{"compound": "BeCd3S4", "space_group": "I-42m", "method": "r2SCAN", "calculated smallest direct gap [eV]": 2.147}
{"compound": "monazite-type lanthanum orthoarsenate", "system": "V_O^× defect (site 4 of 4), 24 atoms per supercell, pure elements as reference", "method": "SevenNet-0 (machine-learned potential)", "defect formation energy [eV]": 2.10}